Compound  Symmetry  Theory  Result
WFePd$_4$  P4/mmm  r2SCAN  Drude plasma frequency 5.38 eV; rms band velocity at the Fermi level 5.33 ×10⁵ m/s; interconnect figure of merit ρλ 9.80 ×10⁻¹⁶ Ω m²; minimum plasma energy ħω_p 2.15 eV; ω$_p$,max 6.41 eV; product of resistivity and electron mean free path along the most favourable axis 6.96 ×10⁻¹⁶ Ω m²
ZrPd$_7$  I4/mmm  r2SCAN  Drude plasma frequency 4.26 eV; rms band velocity at the Fermi level 4.05 ×10⁵ m/s; interconnect figure of merit ρλ 13.2 ×10⁻¹⁶ Ω m²; minimum plasma energy ħω_p 3.48 eV; ω$_p$,max 4.59 eV; product of resistivity and electron mean free path along the most favourable axis 11.5 ×10⁻¹⁶ Ω m²
V$_4$MoFe$_3$  Pmmm  r2SCAN  Drude plasma frequency 4.86 eV; rms band velocity at the Fermi level 4.07 ×10⁵ m/s; interconnect figure of merit ρλ 9.09 ×10⁻¹⁶ Ω m²; minimum plasma energy ħω_p 4.61 eV; ω$_p$,max 5.00 eV; product of resistivity and electron mean free path along the most favourable axis 8.45 ×10⁻¹⁶ Ω m²
FeIr  Pnma  r2SCAN  Drude plasma frequency 2.64 eV; rms band velocity at the Fermi level 2.12 ×10⁵ m/s; interconnect figure of merit ρλ 16.4 ×10⁻¹⁶ Ω m²; minimum plasma energy ħω_p 1.88 eV; ω$_p$,max 3.22 eV; product of resistivity and electron mean free path along the most favourable axis 11.8 ×10⁻¹⁶ Ω m²
ScAuGa$_2$  Cmcm  r2SCAN  Drude plasma frequency 4.11 eV; rms band velocity at the Fermi level 5.36 ×10⁵ m/s; interconnect figure of merit ρλ 17.6 ×10⁻¹⁶ Ω m²; minimum plasma energy ħω_p 3.82 eV; ω$_p$,max 4.52 eV; product of resistivity and electron mean free path along the most favourable axis 13.9 ×10⁻¹⁶ Ω m²
Sc$_2$Co$_5$SnSi$_2$  P4/mbm  r2SCAN  Drude plasma frequency 2.62 eV; rms band velocity at the Fermi level 3.32 ×10⁵ m/s; interconnect figure of merit ρλ 26.7 ×10⁻¹⁶ Ω m²; minimum plasma energy ħω_p 1.90 eV; ω$_p$,max 3.66 eV; product of resistivity and electron mean free path along the most favourable axis 14.9 ×10⁻¹⁶ Ω m²
Rh$_3$B$_2$  Fdd2  r2SCAN  Drude plasma frequency 4.90 eV; rms band velocity at the Fermi level 4.82 ×10⁵ m/s; interconnect figure of merit ρλ 10.4 ×10⁻¹⁶ Ω m²; minimum plasma energy ħω_p 4.20 eV; ω$_p$,max 5.39 eV; product of resistivity and electron mean free path along the most favourable axis 9.59 ×10⁻¹⁶ Ω m²
RhCu$_2$  Cm  r2SCAN  Drude plasma frequency 4.51 eV; rms band velocity at the Fermi level 4.41 ×10⁵ m/s; interconnect figure of merit ρλ 11.8 ×10⁻¹⁶ Ω m²; minimum plasma energy ħω_p 2.41 eV; ω$_p$,max 5.77 eV; product of resistivity and electron mean free path along the most favourable axis 7.32 ×10⁻¹⁶ Ω m²
Ba$_2$Ag$_6$ZnSn  R$\bar{3}$m  r2SCAN  Drude plasma frequency 3.17 eV; rms band velocity at the Fermi level 5.55 ×10⁵ m/s; interconnect figure of merit ρλ 28.7 ×10⁻¹⁶ Ω m²; minimum plasma energy ħω_p 3.08 eV; ω$_p$,max 3.35 eV; product of resistivity and electron mean free path along the most favourable axis 27.2 ×10⁻¹⁶ Ω m²
ScZrAu$_2$  P4/mmm  r2SCAN  Drude plasma frequency 4.17 eV; rms band velocity at the Fermi level 3.72 ×10⁵ m/s; interconnect figure of merit ρλ 11.2 ×10⁻¹⁶ Ω m²; minimum plasma energy ħω_p 3.89 eV; ω$_p$,max 4.68 eV; product of resistivity and electron mean free path along the most favourable axis 9.00 ×10⁻¹⁶ Ω m²
alpha-AuSe  C2/m  r2SCAN+rVV10  Drude plasma frequency 1.81 eV; rms band velocity at the Fermi level 5.39 ×10⁵ m/s; interconnect figure of merit ρλ 83.3 ×10⁻¹⁶ Ω m²; minimum plasma energy ħω_p 0.19 eV; ω$_p$,max 2.24 eV; product of resistivity and electron mean free path along the most favourable axis 54.4 ×10⁻¹⁶ Ω m²
YZn12  I4/mmm  r2SCAN  Drude plasma frequency 5.85 eV; rms band velocity at the Fermi level 10.8 ×10⁵ m/s; interconnect figure of merit ρλ 16.1 ×10⁻¹⁶ Ω m²; minimum plasma energy ħω_p 5.13 eV; ω$_p$,max 7.09 eV; product of resistivity and electron mean free path along the most favourable axis 11.2 ×10⁻¹⁶ Ω m²
NbWMo$_2$  F$\bar{4}$3m  r2SCAN  Drude plasma frequency 7.20 eV; rms band velocity at the Fermi level 7.81 ×10⁵ m/s; interconnect figure of merit ρλ 8.28 ×10⁻¹⁶ Ω m²
Zr$_2$MnIr$_4$Si$_3$  P$\bar{4}$m2  r2SCAN  Drude plasma frequency 2.51 eV; rms band velocity at the Fermi level 2.84 ×10⁵ m/s; interconnect figure of merit ρλ 23.7 ×10⁻¹⁶ Ω m²; minimum plasma energy ħω_p 2.06 eV; ω$_p$,max 2.70 eV; product of resistivity and electron mean free path along the most favourable axis 20.9 ×10⁻¹⁶ Ω m²
La$_2$Pt$_9$Al$_{16}$  Immm  r2SCAN  Drude plasma frequency 3.95 eV; rms band velocity at the Fermi level 6.41 ×10⁵ m/s; interconnect figure of merit ρλ 21.6 ×10⁻¹⁶ Ω m²; minimum plasma energy ħω_p 2.16 eV; ω$_p$,max 5.77 eV; product of resistivity and electron mean free path along the most favourable axis 10.6 ×10⁻¹⁶ Ω m²
KCaReH9  Pnma  r2SCAN  Drude plasma frequency 1.03 eV; rms band velocity at the Fermi level 1.84 ×10⁵ m/s; interconnect figure of merit ρλ 89.9 ×10⁻¹⁶ Ω m²; minimum plasma energy ħω_p 0.61 eV; ω$_p$,max 1.54 eV; product of resistivity and electron mean free path along the most favourable axis 41.2 ×10⁻¹⁶ Ω m²
YMnFe  Imma  r2SCAN  Drude plasma frequency 1.96 eV; rms band velocity at the Fermi level 1.51 ×10⁵ m/s; interconnect figure of merit ρλ 21.3 ×10⁻¹⁶ Ω m²; minimum plasma energy ħω_p 1.61 eV; ω$_p$,max 2.15 eV; product of resistivity and electron mean free path along the most favourable axis 17.3 ×10⁻¹⁶ Ω m²
Zr13S24  P-1  r2SCAN  Drude plasma frequency 1.30 eV; rms band velocity at the Fermi level 2.08 ×10⁵ m/s; interconnect figure of merit ρλ 65.3 ×10⁻¹⁶ Ω m²; minimum plasma energy ħω_p 0.58 eV; ω$_p$,max 1.58 eV; product of resistivity and electron mean free path along the most favourable axis 44.7 ×10⁻¹⁶ Ω m²
Zr$_3$Co  Pnma  r2SCAN  Drude plasma frequency 2.11 eV; rms band velocity at the Fermi level 1.70 ×10⁵ m/s; interconnect figure of merit ρλ 20.0 ×10⁻¹⁶ Ω m²; minimum plasma energy ħω_p 2.00 eV; ω$_p$,max 2.27 eV; product of resistivity and electron mean free path along the most favourable axis 18.2 ×10⁻¹⁶ Ω m²
Sc$_3$MgZn$_8$  P3m1  r2SCAN  Drude plasma frequency 3.02 eV; rms band velocity at the Fermi level 3.37 ×10⁵ m/s; interconnect figure of merit ρλ 19.8 ×10⁻¹⁶ Ω m²; minimum plasma energy ħω_p 2.43 eV; ω$_p$,max 3.28 eV; product of resistivity and electron mean free path along the most favourable axis 17.3 ×10⁻¹⁶ Ω m²
Cu$_3$Au$_2$  Immm  r2SCAN  Drude plasma frequency 7.67 eV; rms band velocity at the Fermi level 10.5 ×10⁵ m/s; interconnect figure of merit ρλ 9.12 ×10⁻¹⁶ Ω m²; minimum plasma energy ħω_p 7.53 eV; ω$_p$,max 7.77 eV; product of resistivity and electron mean free path along the most favourable axis 8.24 ×10⁻¹⁶ Ω m²
Ta$_2$AuAl  Pmmm  r2SCAN  Drude plasma frequency 4.20 eV; rms band velocity at the Fermi level 4.92 ×10⁵ m/s; interconnect figure of merit ρλ 15.0 ×10⁻¹⁶ Ω m²; minimum plasma energy ħω_p 2.94 eV; ω$_p$,max 5.21 eV; product of resistivity and electron mean free path along the most favourable axis 10.5 ×10⁻¹⁶ Ω m²
Y$_2$Rh$_2$Si$_3$  Cmcm  r2SCAN  Drude plasma frequency 2.94 eV; rms band velocity at the Fermi level 3.34 ×10⁵ m/s; interconnect figure of merit ρλ 21.4 ×10⁻¹⁶ Ω m²; minimum plasma energy ħω_p 2.20 eV; ω$_p$,max 3.63 eV; product of resistivity and electron mean free path along the most favourable axis 14.7 ×10⁻¹⁶ Ω m²
Mo$_3$P$_2$  Pnma  r2SCAN  Drude plasma frequency 2.85 eV; rms band velocity at the Fermi level 2.83 ×10⁵ m/s; interconnect figure of merit ρλ 18.4 ×10⁻¹⁶ Ω m²; minimum plasma energy ħω_p 2.15 eV; ω$_p$,max 3.65 eV; product of resistivity and electron mean free path along the most favourable axis 12.3 ×10⁻¹⁶ Ω m²